Al4P3As (space group R3m); DFT (PBE); mean electron mass: 0.33 electron masses